DFT results

NaLuSiO4 (Pnma) by r2SCAN meta-GGA -> electron effective mass me* along the b direction 0.49 m₀, electron effective mass me* along the c direction 0.50 m₀, electron mass parallel to the a-axis 0.50 m₀